Compound; Space group; Case; Method; Ionisation energy [eV]
(001)-oriented KAs surface; P2_12_12_1; 11.5 Å film; r²SCAN+D3(BJ); 1.98